With r²SCAN, we obtain for HfZrO(021) (Cmmm) a vacuum work function of 3.67 eV.
Calculations on CaY2S3(131) (C2/m) with r²SCAN yield a vacuum work function of 2.02 eV.
With r2SCAN+U, we obtain for Cu2O3(310) (Fdd2) a vacuum work function of 6.81 eV.
Calculations on ordered Hf0.5Ti0.5Nb2(103) (P4/mmm) with r²SCAN yield a vacuum work function of 4.52 eV.
Calculations on Ru2B(10-11) (P6_3/mmc) with r²SCAN yield a vacuum work function of 5.00 eV.
With r²SCAN, we obtain for MoTc4Si3(101) (C2/m) a vacuum work function of 4.82 eV.
Calculations on Fe3Ni(110) (Pm-3n) with r²SCAN yield a vacuum work function of 3.94 eV.
Calculations on V2Mo3(10-10) (R-3m) with r²SCAN yield a vacuum work function of 4.00 eV.
Calculations on the (10-14) surface of Cr4Ga (R-3m) with r²SCAN yield a vacuum work function of 3.72 eV.
With r²SCAN, we obtain for Rh2InP(011) (Pmmn) a vacuum work function of 4.43 eV.
Calculations on V3MoN4(10-10) (P6_3/mmc) with r²SCAN yield a vacuum work function of 4.85 eV.
With PBEsol, we obtain for the (100) surface of Pd2AgHg (I4/mmm) a vacuum work function of 4.84 eV.
With PBEsol, we obtain for Ti2GaN(10-10) (P6_3/mmc) a vacuum work function of 3.93 eV.
Calculations on ordered TiGe0.5Si1.5(130) (C222_1) with r²SCAN yield a vacuum work function of 4.14 eV.
With r²SCAN, we obtain for the (001) surface of TaMo2Si6 (I4/mmm) a vacuum work function of 4.55 eV.
With r²SCAN, we obtain for TiRe2Al(210) (Fm-3m) a vacuum work function of 4.05 eV.
Calculations on the (10-14) surface of VB3 (R-3m) with r²SCAN yield a vacuum work function of 4.62 eV.
With r²SCAN, we obtain for the (110) surface of Mg2RuPtIn2 (P42/nnm) a vacuum work function of 3.75 eV.
With r2SCAN+rVV10, we obtain for TiNb2(111) (Fmmm) a vacuum work function of 4.03 eV.
With r²SCAN, we obtain for the (101) surface of ZrNbAl6 (P4/mmm) a vacuum work function of 4.37 eV.
With r2SCAN+rVV10, we obtain for Mg8GeSb(001) (Pmmm) a vacuum work function of 4.54 eV.
With r²SCAN, we obtain for the (21-30) surface of BaPd (P63/mmc) a vacuum work function of 2.23 eV.
Calculations on TiNbTe4(100) (P2/c) with r2SCAN+D4 yield a vacuum work function of 4.86 eV.
Calculations on BaPt3Zn2(201) (Cmmm) with r2SCAN+rVV10 yield a vacuum work function of 3.71 eV.
With r²SCAN, we obtain for Na2Sr2N(01-12) (P-3m1) a vacuum work function of 2.48 eV.
With r2SCAN+rVV10, we obtain for the (11-20) surface of PtGe2S2 (R-3) a vacuum work function of 4.98 eV.
With r²SCAN, we obtain for ErZr2TaRu4(113) (P4/mmm) a vacuum work function of 3.77 eV.
With r²SCAN, we obtain for Ho2Ir(001) (Pnma) a vacuum work function of 2.94 eV.
With PBEsol, we obtain for TiMo2C2(10-13) (P-3m1) a vacuum work function of 4.10 eV.
Calculations on PtP2(01-15) (R-3m) with r2SCAN+D4 yield a vacuum work function of 5.25 eV.
With r²SCAN, we obtain for Sr3LaO4(100) (I4/mmm) a vacuum work function of 2.96 eV.
With PBEsol, we obtain for ordered Tc2Ge0.5Si0.5(103) (P4/mmm) a vacuum work function of 4.90 eV.